DFT results

| Compound | Symmetry | Case | Functional | Remark | net atomic charge of B from Bader analysis, defect charge state +1 [e] | net atomic charge of B from Bader analysis, defect charge state -1 [e] |
|---|---|---|---|---|---|---|
| Zn4SeS3 | P-43m | B on Se's site, an ordered alloy | DFT (r2SCAN) | this charge state isn't settled | 0.04 | -0.67 |